- C2 O6 Rb1 Tl1 (No. 148), neutral V_Tl center, 40-atom cell, from the pure elements: PET-OMat-S (machine-learned potential) defect formation enthalpy ΔHf 4.88 eV
- AgC4NH3I (P-1), neutral C vacancy (site 4 of 4), 60-atom cell, from the pure elements: SG4 (remark: doubtful: it includes the strain energy of another functional's geometry) defect formation enthalpy ΔHf 3.11 eV
- Pt2 Si2 Ti1 Zr1 (No. 160), neutral V_Pt center (next to 4 Si, 1 Ti and 3 Zr), 24-atom cell, from the pure elements: MACE-MPA-0 (machine-learned potential) defect formation enthalpy ΔHf 2.38 eV
- Al4 Ga1 In3 N8 (No. 156), neutral V_Al center (site 2 of 4), 48-atom cell, from the pure elements: DFT (PBEsol) defect formation enthalpy ΔHf 8.58 eV
- Co1 Mn2 V3 (No. 123), neutral Mn_Co center, 24-atom cell, from the pure elements: MACE-MPA-0 (machine-learned potential) defect formation enthalpy ΔHf -0.55 eV
- Mo1 S1 Se3 W1 (No. 11), neutral W_Mo center, 24-atom cell, from the pure elements: DFT (r2SCAN) (remark: doubtful: it includes the strain energy of another functional's geometry) defect formation enthalpy ΔHf 0.38 eV
- C2 Mo3 W1 (No. 3), neutral O_i center, 24-atom cell, from the pure elements: DFT (r2SCAN) defect formation enthalpy ΔHf -0.15 eV
- As1 In4 Sb3 (No. 2), neutral In_Sb center (site 1 of 2), 32-atom cell, from the pure elements: SCAN+rVV10 (remark: doubtful: it includes the strain energy of another functional's geometry) defect formation enthalpy ΔHf 0.01 eV
- Co4 Pd1 Se8 (No. 119), neutral V_Co center, 26-atom cell, from the pure elements: MACE-MPA-0 (machine-learned potential) defect formation enthalpy ΔHf 2.05 eV
- Al5 Ga1 N4 P2 (No. 156), neutral V_N center (site 2 of 4), 36-atom cell, from the pure elements: PET-OMat-S (machine-learned potential) defect formation enthalpy ΔHf 4.68 eV
- Y3Pd4Ga4 (C2/m), neutral Ga-on-Pd antisite (9-fold site), 33-atom cell, from the pure elements: PET-OMat-S (machine-learned potential) defect formation enthalpy ΔHf 0.51 eV
- FrSnBr3 (Pm-3m), neutral Fr interstitial, 35-atom cell, from the pure elements: hybrid DFT (HSE06) (remark: doubtful: it includes the strain energy of another functional's geometry) defect formation enthalpy ΔHf 0.51 eV
- Ge2 K1 Rb3 Zn2 (No. 6), neutral H_i center, 32-atom cell, from the pure elements: r2SCAN+D3(BJ) defect formation enthalpy ΔHf 0.44 eV
- Ge5 Se2 Sn3 Te6 (No. 8), neutral V_Sn center (site 3 of 3), 48-atom cell, from the pure elements: hybrid DFT (HSE06) (remark: doubtful: it includes the strain energy of another functional's geometry) defect formation enthalpy ΔHf 0.82 eV
- Al1 Rh4 Ti1 Zn2 (No. 123), neutral Al_Rh center, 32-atom cell, from the pure elements: DFT (PBEsol) defect formation enthalpy ΔHf 1.50 eV
- Al4 In2 N3 P3 (No. 156), neutral V_Al center (site 3 of 4), 48-atom cell, from the pure elements: r2SCAN+D3(BJ)-ATM defect formation enthalpy ΔHf 5.20 eV
- K3 Se1 Ta1 Te3 (No. 160), neutral V_Ta center, 32-atom cell, from the pure elements: DFT (PBEsol) defect formation enthalpy ΔHf 2.44 eV
- Al1 Ga2 Zr1 (No. 119), neutral Zr_Al center, 36-atom cell, from the pure elements: hybrid DFT (HSE06) (remark: doubtful: it includes the strain energy of another functional's geometry) defect formation enthalpy ΔHf 1.10 eV
- Al1 Ga1 Mn2 Rh2 Ti2 (No. 115), neutral V_Ti center (site 1 of 2), 32-atom cell, from the pure elements: DFT (PBEsol) defect formation enthalpy ΔHf 2.43 eV
- Ta3VN4 (P-6m2), neutral V-on-Ta antisite (site 2 of 2), 32-atom cell, from the pure elements: r2SCAN+rVV10 (remark: doubtful: it includes the strain energy of another functional's geometry) defect formation enthalpy ΔHf 0.08 eV
- YSc4AlN6 (P3m1), neutral Y-on-Al antisite, 48-atom cell, from the pure elements: r2SCAN+D3(BJ)-ATM defect formation enthalpy ΔHf -0.34 eV
- Nb1 Se4 Te4 W3 (No. 6), neutral V_Te center (site 2 of 4), 24-atom cell, from the pure elements: rVV10 defect formation enthalpy ΔHf 2.49 eV
- Al2 B1 In1 N4 (No. 111), neutral Li_i center, 64-atom cell, from the pure elements: PET-OMat-S+D3(BJ) (machine-learned potential) defect formation enthalpy ΔHf -0.53 eV
- Cd1 Hg4 Te5 (No. 82), neutral Te_i center, 30-atom cell, from the pure elements: DFT (PBEsol) defect formation enthalpy ΔHf 1.46 eV
- HfIrRh2 (P4/mmm), neutral Rh-on-Hf antisite, 32-atom cell, from the pure elements: DFT (r2SCAN) defect formation enthalpy ΔHf 3.51 eV
- Ba3MgTaNbO9 (P3m1), neutral Ba vacancy (site 3 of 3), 30-atom cell, from the pure elements: r2SCAN+D3(BJ) (remark: doubtful: it includes the strain energy of another functional's geometry) defect formation enthalpy ΔHf 10.15 eV
- Nb6 Rh1 W1 (No. 200), neutral V_W center, 32-atom cell, from the pure elements: DFT (r2SCAN) defect formation enthalpy ΔHf 2.83 eV
- Se8 Sn1 Ti2 Zr1 (No. 12), neutral Sn_Ti center, 36-atom cell, from the pure elements: DFT (LDA) defect formation enthalpy ΔHf 2.78 eV
- Au2 Cu2 Sn1 (No. 107), neutral Sn_Au center (10-fold site), 25-atom cell, from the pure elements: DFT (PBEsol) defect formation enthalpy ΔHf 0.31 eV
- Br1 Cl2 Rb1 (No. 194), neutral V_Br center, 32-atom cell, from the pure elements: DFT (r2SCAN) defect formation enthalpy ΔHf 1.67 eV
- Br3 Nb1 Te1 (No. 13), neutral V_Te center, 40-atom cell, from the pure elements: DFT (LDA) (remark: doubtful: it includes the strain energy of another functional's geometry) defect formation enthalpy ΔHf 1.00 eV
- La3 S8 Y5 (No. 166), neutral V_La center, 32-atom cell, from the pure elements: DFT (PBEsol) defect formation enthalpy ΔHf 2.05 eV